First-principles data

With r2SCAN+rVV10, we obtain for the (1 0 0) surface of BaLaNiRuO<sub>6</sub> (No. 82) (5.5 Å film) (remark: doubtful: the run may have ended in a false, metastable or unconverged electronic or spin state) a largest atomic spin magnetic moment of 1.493 μ_B.

Calculations on neutral V<sub>Sn</sub> (site 2 of 4) in MgLa<sub>2</sub>Sn<sub>9</sub> (No. 123) (24-atom cell) with optB86b-vdW yield a density of electronic states g(E) within roughly 0.4 eV on either side of the Fermi level of 0.563 states/eV per atom.